Calculated properties

formula	symmetry	method	formation energy from the elements [eV/atom]
Na₄MgAl₂SnO₈	No. 5	r2SCAN	-2.46
TlCuZn₁₂S₁₄	No. 146	r²SCANh	-0.91
Fe2Ga	I4/mmm	r2SCAN	-0.10
Ba₂Zr₂SeS₅	No. 26	r²SCAN+rVV10	-2.12
TiPd4Zn3	P21	r2SCAN	-0.51
ordered In₀.₅Al₀.₅Se	No. 140	r²SCAN+rVV10	-0.78
TlIn2(BO3)3	C2/c	r²SCAN+rVV10	-2.14
Hf₃Ti₃BBi₂	No. 189	r2SCAN	-0.30
MoZn₄In₇Sn₄Sb₁₅Cl	No. 1	r²SCAN+rVV10	-0.10
Mn2Si4O11	P-1	r²SCAN+U+rVV10	-2.66
RbSc₂SnO₂	No. 164	r2SCAN	-2.08
Y2Co2O7	Fd-3m	r²SCAN+U	-2.31